Simulation summary

formula	symmetry	system	functional	result
Y2Rh3In	P-3m1, trigonal	-	r²SCAN	phonon-limited resistivity at 300 K along the best direction in r2SCAN, with any correction for spin-orbit coupling 18.70 μΩ cm
TiNb2C3	C2/m, monoclinic	-	r²SCAN	phonon-limited resistivity at 300 K along the best direction in r2SCAN, with any correction for spin-orbit coupling 20.32 μΩ cm
beta1-NiZn	-	spin-orbit: if heavy	r²SCAN	phonon-limited resistivity at 300 K along the best direction in r2SCAN, with any correction for spin-orbit coupling 2.51 μΩ cm; ratio of the highest to the lowest resistivity by direction in r2SCAN, with any correction for spin-orbit coupling 1.97; phonon-limited resistivity at 77 K by Ziman's formula in r2SCAN, with any correction for spin-orbit coupling 0.58 μΩ cm; rise of the phonon-limited resistivity with temperature at 300 K in r2SCAN, with any correction for spin-orbit coupling 0.362 % per K; Drude lifetime of the electrons at 300 K in r2SCAN, with any correction for spin-orbit coupling 31.4 fs; plasma energy in r2SCAN, with any correction for spin-orbit coupling 6.47 eV
Mg16ZnAl12	I-43m, cubic	-	r²SCAN	phonon-limited resistivity at 300 K along the best direction in r2SCAN, with any correction for spin-orbit coupling 18.55 μΩ cm
ZnSc6S4	Cmcm	-	r²SCAN	phonon-limited resistivity at 300 K along the best direction in r2SCAN, with any correction for spin-orbit coupling 64.64 μΩ cm
titanium aluminum carbide 312 MAX phase	-	-	r²SCAN	phonon-limited resistivity at 300 K along the best direction in r2SCAN, with any correction for spin-orbit coupling 12.36 μΩ cm
CaNi2Si	P63/mmc, hexagonal	-	r²SCAN	phonon-limited resistivity at 300 K along the best direction in r2SCAN, with any correction for spin-orbit coupling 8.40 μΩ cm
Heusler Ni2TiAl	-	-	r²SCAN	phonon-limited resistivity at 300 K along the best direction in r2SCAN, with any correction for spin-orbit coupling 41.94 μΩ cm
Sc5SiS4	I4/m, tetragonal	-	r²SCAN	phonon-limited resistivity at 300 K along the best direction in r2SCAN, with any correction for spin-orbit coupling 19.60 μΩ cm
MgTi4N5	I4/m, tetragonal	-	r²SCAN	phonon-limited resistivity at 300 K along the best direction in r2SCAN, with any correction for spin-orbit coupling 16.42 μΩ cm
CaY2Pd3Al3	Amm2, orthorhombic	-	r²SCAN	phonon-limited resistivity at 300 K along the best direction in r2SCAN, with any correction for spin-orbit coupling 22.31 μΩ cm
molybdenum (Mo)	Im-3m, cubic	-	r²SCAN	phonon-limited resistivity at 300 K along the best direction in r2SCAN, with any correction for spin-orbit coupling 5.46 μΩ cm
MgTi3N4	Pm-3m	spin-orbit: if heavy	r²SCAN	phonon-limited resistivity at 300 K along the best direction in r2SCAN, with any correction for spin-orbit coupling 20.44 μΩ cm; ratio of the highest to the lowest resistivity by direction in r2SCAN, with any correction for spin-orbit coupling 1.00; phonon-limited resistivity at 77 K by Ziman's formula in r2SCAN, with any correction for spin-orbit coupling 1.19 μΩ cm; rise of the phonon-limited resistivity with temperature at 300 K 0.462 % per K; Drude lifetime of the electrons at 300 K in r2SCAN, with any correction for spin-orbit coupling 7.6 fs; plasma energy in r2SCAN, with any correction for spin-orbit coupling 5.62 eV
ZrNb2C2	R-3m, rhombohedral	spin-orbit: if heavy	r²SCAN	phonon-limited resistivity at 300 K along the best direction in r2SCAN, with any correction for spin-orbit coupling 17.16 μΩ cm; ratio of the highest to the lowest resistivity by direction in r2SCAN, with any correction for spin-orbit coupling 1.24; phonon-limited resistivity at 77 K by Ziman's formula 1.55 μΩ cm; rise of the phonon-limited resistivity with temperature at 300 K in r2SCAN, with any correction for spin-orbit coupling 0.460 % per K; Drude lifetime of the electrons at 300 K in r2SCAN, with any correction for spin-orbit coupling 20.0 fs; plasma energy in r2SCAN, with any correction for spin-orbit coupling 3.65 eV
Ti6C2O	P42/mnm, tetragonal	-	r²SCAN	phonon-limited resistivity at 300 K along the best direction in r2SCAN, with any correction for spin-orbit coupling 27.44 μΩ cm
LiAgGa	P63/mmc, hexagonal	-	r²SCAN	phonon-limited resistivity at 300 K along the best direction in r2SCAN, with any correction for spin-orbit coupling 11.54 μΩ cm